Calculated properties

## MgZn5Se6 (space group P3m1), -0.8% biaxial strain in the (10-10) plane
LDA results
strain energy per atom: 1.126 meV atom⁻¹
mean in-plane stress (negative in compression): -0.927 GPa

## ordered CuIn0.5Al0.5O2 (space group C2/m), +3% shear strain between [001] and [010]
PBEsol results
strain energy per atom: 2.464 meV atom⁻¹
tangential stress: 2.229 GPa

## ordered Mg0.5Zn0.5Se (space group R3m), +0.5% uniaxial strain along [11-20]
PET-OMat-S+D3(BJ) (machine-learned potential) results
strain energy per atom: 0.115 meV atom⁻¹
longitudinal stress in uniaxial tension (+) or compression (−): 0.295 GPa

## Si2GeSn (space group P-4m2), -1% biaxial strain in the (110) plane
GFN1-xTB (tight binding) results
strain energy per atom: 1.503 meV atom⁻¹
mean in-plane stress (negative in compression): -0.994 GPa

## WTiO4 (space group Cmmm), +1.5% biaxial strain in the (001) plane
PET-OMAD-S (machine-learned potential) results
strain energy per atom: 5.917 meV atom⁻¹
mean in-plane stress (negative in compression): 5.942 GPa

## HgO (space group P3221), +1.5% biaxial strain in the (0001) plane
MACE-MPA-0+D3(BJ) (machine-learned potential) results
strain energy per atom: 1.426 meV atom⁻¹
mean in-plane stress (negative in compression): 0.883 GPa

## Sr3FeWO7 (space group I4mm), +5.4% shear strain between [001] and [110]
SevenNet-l3i5 (machine-learned potential) results
strain energy per atom: 6.483 meV atom⁻¹
tangential stress: 2.707 GPa

## ordered Hf0.5Zr0.5O2 (space group P-4m2), +0.5% biaxial strain in the (110) plane
PBE results
strain energy per atom: 0.574 meV atom⁻¹
mean in-plane stress (negative in compression): 1.844 GPa

## RuRhAl2 (space group P4/mmm), -1% uniaxial strain along [110]
MACE-MPA-0 (machine-learned potential) results
strain energy per atom: 1.374 meV atom⁻¹
longitudinal stress in uniaxial tension (+) or compression (−): -3.248 GPa

## h-BN, +1% biaxial strain in the (0001) plane
optB88-vdW results
strain energy per atom: 5.917 meV atom⁻¹
mean in-plane stress (negative in compression): 10.03 GPa

## Li7Mg (space group P-6m2), +2.4% biaxial strain in the (0001) plane
MEAM (force field) results
strain energy per atom: 2.290 meV atom⁻¹
mean in-plane stress (negative in compression): 0.728 GPa

## Li2ClBr (space group P3m1), +2% biaxial strain in the (0001) plane, other dimensions held
r2SCAN results
strain energy per atom: 2.896 meV atom⁻¹
mean in-plane stress (negative in compression): 0.975 GPa

## ordered Sn0.5Si0.5C (space group P3m1), +3% uniaxial strain along [1-100]
PET-MAD-S 1.6 (machine-learned potential) results
strain energy per atom: 10.69 meV atom⁻¹
longitudinal stress in uniaxial tension (+) or compression (−): 8.598 GPa

## WSSe (space group Cm), -0.8% biaxial strain in the (100) plane
GFN1-xTB (tight binding) results
strain energy per atom: 1.584 meV atom⁻¹
mean in-plane stress (negative in compression): -1.799 GPa

## ordered Cd0.25Zn0.75Se0.125S0.625Te0.25 (space group Cmm2), +2% biaxial strain in the (001) plane
PET-OMAD-S (machine-learned potential) results
strain energy per atom: 4.143 meV atom⁻¹
mean in-plane stress (negative in compression): 1.397 GPa

## PbBr2 (space group Cmce), -0.5% biaxial strain in the (001) plane
LDA results
strain energy per atom: 0.172 meV atom⁻¹
mean in-plane stress (negative in compression): -0.170 GPa

## P-AuBr, -1.2% biaxial strain in the (001) plane
r2SCAN+D3(BJ) results
strain energy per atom: 0.844 meV atom⁻¹
mean in-plane stress (negative in compression): -0.396 GPa

## ordered In0.125Ga0.875P (space group P3m1), +3% biaxial strain in the (0001) plane
LDA results
remark: doubtful
strain energy per atom: 20.79 meV atom⁻¹

## Ga5AlP3As3 (space group Cm), +2% uniaxial strain along [100], other dimensions held
PET-OMat-S (machine-learned potential) results
strain energy per atom: 3.106 meV atom⁻¹
longitudinal stress in uniaxial tension (+) or compression (−): 2.220 GPa

## Se5Te (space group C2), -1.5% biaxial strain in the (010) plane
PBE+D3(BJ) results
strain energy per atom: 2.854 meV atom⁻¹
mean in-plane stress (negative in compression): -1.183 GPa

## YAg2 (space group I4/mmm), +2.25% shear strain between [110] and [001]
MACE-MPA-0 (machine-learned potential) results
strain energy per atom: 1.126 meV atom⁻¹
tangential stress: 0.735 GPa

## YInF6 (space group P4/mmm), +1.5% biaxial strain in the (110) plane, other dimensions held
r2SCAN results
strain energy per atom: 5.183 meV atom⁻¹
mean in-plane stress (negative in compression): 2.732 GPa

## Al4PAs3 (space group R3m), +3% biaxial strain in the (0001) plane
PET-MAD-S 1.6 (machine-learned potential) results
strain energy per atom: 19.57 meV atom⁻¹
mean in-plane stress (negative in compression): 4.446 GPa

## BiSbS3, nanosheet, +2.4% biaxial strain in its plane
PBEsol results
strain energy per atom: 8.769 meV atom⁻¹
avg. in-plane σ2D (tension > 0): 2.164 N/m